First-principles data

Task: estimate the PBEsol result for Ge$_{2}$SnN$_{4}$ [I$\bar{4}$2d, no. 122] (remark: doubtful: it includes the strain energy of another functional's geometry).
Answer: E$_{form}$ -0.06 eV atom⁻¹